DFT results

crystal; system; theory; remark; result
ceria (CeO2); nitrogen interstitial (N_i); DD-RSH-CAM; "a lower state may be missing; a further charge may be stable; the carriers may be the host's own; a charge may not be stable; this method missed its lab check"; q_min (lowest stable charge state) -3 e
clean Ru(0001) vs. amorphous HfO2 with 6.7 OH/nm²; "initial uptake of HfI4 after the inhibitor 3-hexyne (100 Pa; a layer with a one-molecule gap in each cell wherever it stays), precursor gas at 10 Pa"; transition-state theory on r2SCAN+rVV10 (no better than guessing on published processes); "this method missed its lab check on sticking probabilities; first steps on ideal surfaces, not a film's selectivity; one patch of a glass that a learned potential made; this approach missed its lab check on selectivity; uptake on HfO2 may be too high; uptake on Ru(0001) is rough"; "log10 of the relative uptake rate on Ru(0001) versus HfO2 at 150 °C -3.5; log10 of the relative uptake rate on Ru(0001) versus HfO2 at 250 °C -3.7; log10 of the relative uptake rate on Ru(0001) versus HfO2 at 350 °C -3.8"
amorphous In-Zn oxide (In:Zn = 1:1); O atom (neighbours Zn at 1.94 Å (which has 4 O), In at 2.13 Å (6 O), In at 2.14 Å (6 O), Zn at 2.18 Å (5 O)), defect-free, quenched sample 2, 1 eV broadening, energy scale calibrated to ZnO's measured peak; r2SCAN with half a core hole; "not checked against measurements; a learned potential made the glass"; "σ_peak (O K-edge absorption, 1st of 2 peaks) 0.90 Mb; O K-edge XANES peak height (absolute cross section, 2nd of 2 peaks) 1.18 Mb"
clean Ru(0001); "reaction Hf(OtBu)4 → C16H35HfO4* + H* (by C-H scission; Hf(OtBu)4 = tetrakis(tert-butoxo)hafnium) at a full inhibitor layer of bis(dimethylamino)dimethylsilane (bound by SiMe2(NMe2)2 → SiC6H17N2* + ½ H2; 1.9 per nm²), less one molecule per cell,, lateral cell area 1.57 nm², under 10 Pa of gas"; transition-state theory on optB88-vdW//r2SCAN+rVV10; "not checked against measurements; with estimated vibrations"; "Arrhenius activation energy E_a with the adsorbed state as initial state, T = 250 °C 0.67 eV; log10[k(250 °C)/s⁻¹] for the adsorbed precursor state reacting 4.9; log10 of the rate constant of the reverse reaction in s⁻¹ at 250 °C 6.9; log10 of the reaction probability per impingement at T = 250 °C -0.7"
amorphous InGaZnO4 of low density (5.53 g/cm³); "O atom (bonded to 1 In, 1 Ga and 2 Zn; 3.02 Å from the defect) at interstitial H (charge -1; as H on metal; nearest metals Zn at 1.8 Å, In at 1.9 Å, Zn at 2.5 Å, Ga at 2.8 Å and In at 3.1 Å)"; r²SCAN; "not checked against measurements; a learned potential made the glass; usually not the lowest form at this charge; without the cell's charged background, about 0.2 eV higher per unit of positive charge; with the core hole its sign may differ"; "O 1s binding energy shift in the initial-state approximation, relative to the O mean in the pristine film 0.25 eV; initial-state O 1s core-level binding energy shift relative to the same atom in the defect-free structure -0.24 eV"
reaction Si2H6* → 2 SiH3* on Si-terminated C54-TiSi2(111) precovered with 3.7 N(CH3)2 per nm²; supercell area of 1.36 nm²; harmonic transition-state theory on rev-vdW-DF2; "this method missed its lab check on clean surfaces' barriers; the layer rearranges into a higher form than its reference, and a lower one may exist"; "log10(k_rev/s⁻¹) at 300 °C, per site at unit coverages 5.9; log10 of the probability of reaction per impinging gas molecule at 300 °C, provided the layer does not block it -8.4"
clean W(110); "reaction SiH2(NEt2)2 → SiH(NEt2)2* + H* (SiH2(NEt2)2 = bis(diethylamino)silane) at a full inhibitor layer of (dimethylamino)trimethylsilane (bound by SiMe3(NMe2) → SiC5H14N* + ½ H2; 2.0 per nm²), less one molecule per cell,, surface cell area 1.48 nm²"; r2SCAN+rVV10; not checked against measurements; "E_TS relative to the separated reactants -3.63 eV; activation barrier from the adsorbed state 0.02 eV; shift of the transition-state energy by the inhibitor, inhibited less uninhibited surface, each at its best site 0.32 eV; reaction energy with the products still adsorbed, referenced to the separated reactants -3.88 eV"
initially uncovered monoclinic-phase HfO2 (-111) facet following adsorption of 0.8 HF per square nanometre; 1.31 nm² supercell; r2SCAN+rVV10; "a rebuilt layer, which a real surface needn't reach; from a provisional projection"; "average H–O ICOHP of added H bonded to 1 O -9.44 eV; ICOBI-derived mean bond order of H–O bonds formed by added H having 1 O in the first coordination shell 0.80"
polar Pca2₁ phase of HfO2 with 6.25 cat.% Al and compensating vacancies on 1.56% of O sites; single-domain (001) epitaxial film at +1% in-plane biaxial strain, single Hf30Al2O63 SQS, 1 ∥ long axis, 3 ∥ polarization defined relative to the fluorite phase; r²SCAN; not checked against measurements; "elastic tensor component C44 79 GPa; elastic tensor component C55 50 GPa; elastic tensor component C66 92 GPa"
non-crystalline SiO2 carrying 4.1 Si-CH3 terminations per nm² of surface; "N atom (in a molecule with no bond to the surface; bonded to H, N and C; donating an H bond to O) of intact adsorbed benzotriazole, adsorbed at an areal density of 0.69/nm²"; r2SCAN on r2SCAN+rVV10 geometries; one small patch, and a learned potential made the glass; "atoms-in-molecules (AIM) charge on N in the ground state -0.92 e; final-state Bader charge of N, including the core-hole charge -0.99 e; extra electrons in the adsorbate's Bader volumes with the core hole relative to the ground state (overestimate of charge transfer) 0.08"
HBr/wz-ZnO(10-10) (clean); adsorbed as the whole molecule, 0.75 per square nanometre; r2SCAN+rVV10; at best metastable, as a reacted form is lower in r2SCAN+rVV10; "net charge of the adsorbed species by Bader partitioning 0.07 e; adsorption-induced change in vacuum level, ΔE_vac -0.43 eV"
wurtzite GaN:Mg (12.5% of cation sites) with compensating N vacancies (4.17% of N sites); fully relaxed, single Ga42Mg6N46 SQS, single domain; r2SCAN+rVV10; not checked against measurements; "elastic tensor component C11 302 GPa; elastic tensor component C12 121 GPa; elastic tensor component C13 94 GPa; elastic tensor component C33 320 GPa; elastic tensor component C44 79 GPa"